Formula & Symmetry & Case & Method & Remark & Result \\
\hline
indium gallium zinc oxide & #10 & complex of substitutional magnesium on the zinc site and the zinc vacancy (Mg_Zn–V_Zn), ordered cations, spin moment of 1 μB in the +1 charge state and 0 μB in the 0 charge state & DFT-r2SCAN & one charge is never the lowest (negative U); the spin is unsure; from an extrapolated curve; such values missed their lab check & Franck–Condon relaxation energy in charge state +1 after a vertical transition from charge state 0 0.95 eV; Huang–Rhys factor in charge state +1, starting from the geometry of charge state 0 32 \\
4H-carborundum & - & complex of substitutional magnesium on the silicon site and substitutional magnesium on the silicon site (Mg_Si–Mg_Si), hk configuration on the Si sublattice, M = 5 μB (q = +1) and 4 μB (q = 0), metastable geometry in the 0 charge state & DFT-HSE06 & the spin is unsure; such values missed their lab check & Franck–Condon relaxation energy in charge state +1 after a vertical transition from charge state 0 0.27 eV; Huang–Rhys factor in charge state +1, starting from the geometry of charge state 0 4.0; effective harmonic phonon energy of the q = +1 potential energy curve in the +1/0 configuration coordinate diagram 56 meV; Franck–Condon relaxation energy in charge state 0 after a vertical transition from charge state +1 0.25 eV; Huang–Rhys factor in charge state 0, starting from the geometry of charge state +1 3.4; effective harmonic phonon energy of the q = 0 potential energy curve in the +1/0 configuration coordinate diagram 62 meV \\
diamond-cubic Ge & Fd-3m & C on Ge's site next to N on Ge's site, net spin 1 μB at charge 0 and 0 μB at charge -1 & DFT-r2SCAN & such values missed their lab check & Franck–Condon relaxation energy in charge state 0 after a vertical transition from charge state -1 0.08 eV; Huang–Rhys factor in charge state 0, starting from the geometry of charge state -1 4.3; effective harmonic phonon energy of the q = 0 potential energy curve in the 0/-1 configuration coordinate diagram 20 meV; Franck–Condon relaxation energy in charge state -1 after a vertical transition from charge state 0 0.09 eV; Huang–Rhys factor in charge state -1, starting from the geometry of charge state 0 4.4; effective harmonic phonon energy of the q = -1 potential energy curve in the 0/-1 configuration coordinate diagram 20 meV \\
cubic BAs & F-43m & Ta on B's site & DFT-HSE06 & unreliable, as a larger cell changes the relaxation energy greatly & relaxation energy for electron capture in charge state +1 0.08 eV \\
monoclinic zirconium(IV) oxide & #14 & substitutional titanium on the zirconium site (Ti_Zr), total magnetic moment 2 μB for q = +2 and 1 μB for q = +1 & DFT-HSE06 & the same atoms are lower as another defect; from an extrapolated curve; such values missed their lab check & Franck–Condon relaxation energy in charge state +2 after a vertical transition from charge state +1 1.19 eV; Huang–Rhys factor in charge state +2, starting from the geometry of charge state +1 29 \\
hafnium zirconate & #7 & complex of substitutional tungsten on the hafnium site and a hydrogen interstitial defect (W_Hf–H_i), total magnetic moment 2 μB for q = +1 and 1 μB for q = 0, metastable configuration at q = +1 & DFT-r2SCAN & a lower electronic state was found; from an extrapolated curve; such values missed their lab check & Franck–Condon relaxation energy in charge state 0 after a vertical transition from charge state +1 2.43 eV \\
2H-MoS2 & P63/mmc & vacancy of S, net spin 0 μB at charge 0 and 1 μB at charge -1 & DFT-HSE06 & may be a broken-symmetry spin state; such values missed their lab check & Franck–Condon relaxation energy in charge state 0 after a vertical transition from charge state -1 0.09 eV; Huang–Rhys factor in charge state 0, starting from the geometry of charge state -1 4.2; effective harmonic phonon energy of the q = 0 potential energy curve in the 0/-1 configuration coordinate diagram 21 meV; Franck–Condon relaxation energy in charge state -1 after a vertical transition from charge state 0 0.09 eV; Huang–Rhys factor in charge state -1, starting from the geometry of charge state 0 4.4; effective harmonic phonon energy of the q = -1 potential energy curve in the 0/-1 configuration coordinate diagram 21 meV \\
wurtzite gallium mononitride & - & complex of substitutional indium on the gallium site and substitutional zinc on the gallium site (In_Ga–Zn_Ga), total magnetic moment 1 μB for q = 0 and 0 μB for q = -1 & HISS & such values missed their lab check & Franck–Condon relaxation energy in charge state 0 after a vertical transition from charge state -1 0.55 eV; Huang–Rhys factor in charge state 0, starting from the geometry of charge state -1 17; effective harmonic phonon energy of the q = 0 potential energy curve in the 0/-1 configuration coordinate diagram 27 meV; Franck–Condon relaxation energy in charge state -1 after a vertical transition from charge state 0 0.91 eV; Huang–Rhys factor in charge state -1, starting from the geometry of charge state 0 22; effective harmonic phonon energy of the q = -1 potential energy curve in the 0/-1 configuration coordinate diagram 38 meV \\
α-quartz silicon(IV) oxide & - & complex of substitutional carbon on the oxygen site and a lithium interstitial defect (C_O–Li_i), total magnetic moment 1 μB for q = +2 and 2 μB for q = +1, metastable configuration at q = +1 & DFT-HSE06 & one charge is never the lowest (negative U); the pair isn't bound at some charges; from an extrapolated curve; such values missed their lab check & Franck–Condon relaxation energy in charge state +1 after a vertical transition from charge state +2 3.37 eV \\
hexagonal lanthanum sesquioxide & #164 & substitutional carbon on the oxygen site (C_O), total magnetic moment 1 μB for q = +5 and 0 μB for q = +4, metastable configuration at q = +4 & HISS & one charge is never the lowest (negative U); an unsure charge correction; such values missed their lab check & Franck–Condon relaxation energy in charge state +5 after a vertical transition from charge state +4 1.77 eV; Huang–Rhys factor in charge state +5, starting from the geometry of charge state +4 44; effective harmonic phonon energy of the q = +5 potential energy curve in the +5/+4 configuration coordinate diagram 38 meV; Franck–Condon relaxation energy in charge state +4 after a vertical transition from charge state +5 1.58 eV; Huang–Rhys factor in charge state +4, starting from the geometry of charge state +5 37; effective harmonic phonon energy of the q = +4 potential energy curve in the +5/+4 configuration coordinate diagram 40 meV \\
zinc-blende GeSi & #216 & substitutional oxygen on the germanium site (O_Ge) & DD-RSH-CAM & a less sure level; unreliable, as a larger cell changes the relaxation energy greatly & relaxation energy for electron capture in charge state 0 0.15 eV \\
baddeleyite-type hafnium(IV) oxide & - & complex of substitutional barium on the hafnium site and substitutional fluorine on the oxygen site (Ba_Hf–F_O), O sublattice position coordinated by 3 Hf atoms, mean separation 2.08 Å, total spin magnetization 0 μB (charge state +1), 1 μB (charge state 0) & DFT-HSE06 & one charge is never the lowest (negative U); from an extrapolated curve; such values missed their lab check & Franck–Condon relaxation energy in charge state +1 after a vertical transition from charge state 0 2.50 eV; Huang–Rhys factor in charge state +1, starting from the geometry of charge state 0 53 \\